Computed values

compound; space group; case; method; remark; result
AlBN₂; No. 26; biaxially strained by -1.2% in the (100) plane; PBEsol; -; "lowest optical-branch frequency at the BZ center (negative for an imaginary mode) 252.6 cm-1; mean phonon thermal conductivity κph at a temperature of 300 K 73.94 W/m-K; average lattice thermal conductivity of the isotopically pure crystal at 300 K 75.08 W/m-K"
Y2H2Te3Se; Pm; -; r2SCAN+D3(BJ); -; heat of formation -1.1 eV atom⁻¹
PbZnS₂; No. 31; -; r2SCAN+rVV10; -; volume per atom 25 Å^3/atom
MgGeP₂O₈; No. 12; uniaxially strained by +2% along [001]; PBEsol; -; volume per atom 11 Å^3/atom
Ga2AlPSb2; P3m1; -; vdW-DF3-opt2; doubtful: it includes the strain energy of another functional's geometry; heat of formation -0.2 eV atom⁻¹
TiVW; No. 156; -; LDA; -; "electronic density of states near the Fermi level (within about 0.2 eV) 1.271 states/eV per atom; average Fermi velocity 2.789 10⁵ m/s"
BaSiN2; I-42d; +1.6% biaxial strain in the (110) plane; r2SCAN; -; "energy difference ΔE with respect to the unstrained lattice 3.549 meV/atom; average in-plane stress (tensile positive) 2.425 GPa"
InAl₂P₂Sb; No. 119; pressurized to 8 GPa; r2SCAN; -; "unit-cell parameter a 4.004 angstrom; unit-cell edge length c 17.03 angstrom; theoretical density 4.289 g/cm3; average nearest-neighbor distance 2.398 angstrom; distance from indium to the closest atom in its first coordination shell 2.485 angstrom; d_max from In to its first coordination shell 2.485 angstrom"
TiPt₂Se₆; No. 164; pressurized to 8 GPa; r2SCAN+D3(BJ); -; volume change -12.42 %
Cd₄Co; No. 87; biaxially strained by +1.5% in the (001) plane; PBEsol; -; lowest optical-branch frequency at the BZ center (negative for an imaginary mode) 46.46 cm-1
Ce₂O₂Te; No. 164; -; MACE-MPA-0 (machine-learned potential); -; bulk elastic modulus 78 GPa
Ti₅Mo₃; No. 229; -; LDA; -; "Poisson's ratio (Hill) 0.410; longitudinal acoustic velocity (polycrystalline average) 5.572 km s⁻¹; transverse acoustic velocity vT in polycrystalline form 2.179 km s⁻¹; θD^el 297.5 K"
ScZrSnN; No. 164; -; HSE06; -; calculated energy gap 0.0 eV
BaCdPt₂Ga; No. 119; -; HSE06; -; bulk elastic modulus 80 GPa
Nb₂GaC MAX phase; -; under biaxial strain of +1.5% in the (0001) plane, other dimensions fixed; r2SCAN; -; "electronic density of states near the Fermi level (within about 0.2 eV) 0.438 states/eV per atom; energy difference ΔE with respect to the unstrained lattice 8.239 meV/atom; average in-plane stress (tensile positive) 5.796 GPa"
BaSrAu₄Ag₂Zn₄; No. 12; -; r2SCAN; -; "electronic density of states near the Fermi level (within about 0.4 eV) 0.350 states/eV per atom; maximum zone-centre vibrational frequency of the computational cell 175.6 cm-1; ΔE_mix vs. P3̄m1 SrAu₂AgZn₂ and P3̄m1 BaAu₂AgZn₂ 4.301 meV/atom"